At the PBEsol level, orthorhombic ordered Ga0.25Al0.75P0.75As0.25 (Pmm2) shows a volume of 20.9 A^3/atom.
At the r2SCAN+SOC level, Sc4SnC2Se (P-6m2) shows a volume of 17.4 A^3/atom.
According to r2SCAN, TaCoRh2 (P4/mmm) has a volume of 13.6 A^3/atom.
According to LDA, tetragonal K2GaH5 (P4/mmm) has a volume of 13.8 A^3/atom.
At the HSE06 level, tetragonal CsCdP (P4/nmm) shows a volume of 30.5 A^3/atom.
At the r2SCAN-L level, tetragonal Ti4Fe (I4/m) shows a volume of 15.3 A^3/atom.
According to optB88-vdW, rhombohedral LaTaAs2 (R-3m) has a volume of 22.8 A^3/atom.
At the vdW-DF-cx level, cubic MgIn3 (Pm-3m) shows a volume of 24.7 A^3/atom.
According to optPBE-vdW, tetragonal ScNi2P2 (I4/mmm) has a volume of 13.4 A^3/atom.
At the PET-OMAD-S (machine-learned potential) level, Mg3BeP2N6 (P1) shows a volume of 10.1 A^3/atom.
At the LDA level, tetragonal B2CTe (I-42d) shows a volume of 11.0 A^3/atom.
At the PET-OMat-S (machine-learned potential) level, tetragonal VMnGa (I4mm) shows a volume of 12.9 A^3/atom.
At the AM05 level, orthorhombic ordered SrRu2SiAs0.5P0.5 (Amm2) (-1% uniaxial strain along [010]) shows a volume of 17.6 A^3/atom.
At the HISS level, cubic CdRh2Al (Fm-3m) shows a volume of 14.6 A^3/atom.
At the LDA level, orthorhombic Ga2InNSb2 (Imm2) shows a volume of 22.7 A^3/atom.
At the r2SCAN level, Ba2SrCaS4 (Cmmm) shows a volume of 29.6 A^3/atom.